DFT-r2SCAN predicts that MnCr3Al2B4 (manganese chromium aluminum boride) [#8] has an energy of formation of -0.39 eV per atom.
DFT-r2SCAN predicts that Hg4STe3 [#156] has an energy of formation of -0.17 eV per atom.
RPA@r²SCAN gives Ga4P3N [Pm-3m] an energy of formation of 0.20 eV per atom.
DFT (LDA) predicts that Li9NTe3 [#221] (remark: doubtful: it includes the strain energy of another functional's geometry) has an energy of formation of -0.94 eV per atom.
DFT-PBEsol gives NaLiBe2Sb2 [P-3m1] an energy of formation of -0.20 eV per atom.
DFT-HSE06 gives intermetallic Mg2RhAl3 [#166] (remark: doubtful: it includes the strain energy of another functional's geometry) an energy of formation of -0.51 eV per atom.
SCAN predicts that Cu2ThBr6 (copper thorium bromide) [#162] (remark: doubtful: it includes the strain energy of another functional's geometry) has an energy of formation of -1.28 eV per atom.
r²SCAN+rVV10+SOC gives PbS3SeSn2Zn [#8] an energy of formation of -0.60 eV per atom.
DFT-r2SCAN predicts that Ga2AlP2Bi [I-4m2] has an energy of formation of -0.32 eV per atom.
DFT-HSE06 gives SrRu2SiP [I4mm] (remark: doubtful: it includes the strain energy of another functional's geometry) an energy of formation of -0.94 eV per atom.
DFT-PBEsol predicts that Be2SnSiAs4 [I-4] has an energy of formation of -0.17 eV per atom.
PET-OMAD-S (machine-learned potential) gives SrY2Se4 (strontium yttrium selenide) [#227] an energy of formation of -1.88 eV per atom.
DFT-PBEsol predicts that Ca3NbSn2O9 [P-3m1] has an energy of formation of -2.32 eV per atom.
PET-MAD-S 1.6 (machine-learned potential) gives TlIn4Cl2Br3 [C2/m] an energy of formation of -0.90 eV per atom.
DFT-HSE06 predicts that C2N3Nb4V [#187] has an energy of formation of -0.85 eV per atom.
DFT-r2SCAN predicts that MgTiRhTl [F-43m] has an energy of formation of -0.22 eV per atom.
DFT (LDA) gives CsK2InCl6 [R3] an energy of formation of -1.86 eV per atom.
DFT-HSE06 gives Hf3ZrCN3 [Immm] (remark: doubtful: it includes the strain energy of another functional's geometry) an energy of formation of -1.65 eV per atom.
DFT-PBEsol gives O8P2SrTi [#147] an energy of formation of -2.77 eV per atom.
DFT-HSE06 predicts that intermetallic La2Zn2Sn [#71] has an energy of formation of -0.53 eV per atom.
revTPSS predicts that BiPTe2S [P2/m] (remark: doubtful: it includes the strain energy of another functional's geometry) has an energy of formation of -0.04 eV per atom.
WC gives YInGa2N4 (yttrium indium gallium nitride) [#156] an energy of formation of -0.72 eV per atom.
DFT-PBEsol gives BeMg2Zn2Te5 (beryllium magnesium zinc telluride) [#160] an energy of formation of -0.52 eV per atom.
DFT-PBEsol gives ZnNiO2 (zinc nickel oxide) [#47] an energy of formation of -0.99 eV per atom.
DFT (LDA) gives Mo2PdTe3Se3 [R3] (remark: doubtful: it includes the strain energy of another functional's geometry) an energy of formation of -0.12 eV per atom.
BEEF-vdW gives intermetallic HfZrZn [#194] an energy of formation of -0.07 eV per atom.
rVV10 gives intermetallic MnCo3Ga4 [#123] an energy of formation of -0.18 eV per atom.
RPA@r²SCAN predicts that intermetallic ScPt2Cu [#139] has an energy of formation of -0.89 eV per atom.
DFT-HSE06 gives Rb2ZnSe2 [Ibam] an energy of formation of -1.16 eV per atom.
DFT-r2SCAN gives intermetallic TiCu2Ga [#194] an energy of formation of -0.25 eV per atom.
RPA@r²SCAN gives Ti2CoN (titanium cobalt nitride) [#63] an energy of formation of -0.93 eV per atom.
DFT-PBEsol predicts that C4NbSi3 [#156] has an energy of formation of -0.05 eV per atom.